substrate-free HfO2 film 8 cation layers thick, cut parallel to the (110) plane of the monoclinic P21/c crystal, each surface carrying 2 added H2O per 38 Å² | r²SCAN+rVV10 (remark: this method missed its lab check) | surface energy (mean of both faces, relative to the crystal and free H2O at 0 K) 0.3 J/m2 | energy change from the bare film (per H2O taken up, negative if favorable) -1.880 eV
free-standing (101) slab of polar orthorhombic (Pca21) Hf0.5Zr0.5O2 with 8 cation layers, polar along c, Hf and Zr ordered in alternate layers, positive face carrying 1 extra OH⁻ and negative face 1 extra H⁺ per 37 Å² | LDA on r²SCAN+rVV10 geometries (remark: not checked against measurements) | surface energy (mean of both faces, relative to the crystal and free H2O at 0 K) 1.4 J/m2 | energy relative to the bulk monoclinic (P21/c) phase and free H2O at 0 K 432.5 meV per cation | energy of the crystal that it was cut from relative to the bulk monoclinic (P21/c) phase 43.3 meV per cation | energy change from the bare film (per pair of charges put on the faces, taking up H2O, negative if favorable) -3.217 eV